Computed values

* TlSe-type KInS$_{2}$ (space group I4/mcm): DFT (PBEsol) min. optical phonon freq. at Γ (imag. as negative) 74.50 cm-1, direction-averaged optical dielectric constant 5.149, directionally averaged long-wavelength refractive index 2.269, double refraction (n$_{e}$ − n$_{o}$) 0.320
* In3As2Sb (space group Imm2): DFT (r2SCAN) min. optical phonon freq. at Γ (imag. as negative) 46.82 cm-1, direction-averaged lattice contribution to the thermal conductivity at 300 K 13.46 W/m·K, mean κ$_{lat}$ of the monoisotopic crystal at T = 300 K 13.49 W/m·K
* FeCuP (space group P4/nmm): hybrid DFT (HSE06) min. optical phonon freq. at Γ (imag. as negative) 76.42 cm-1
* HCl (space group Cmc2$_{1}$), 1 GPa: PET-OMAD-S+D3(BJ) (machine-learned potential) min. optical phonon freq. at Γ (imag. as negative) 66.05 cm-1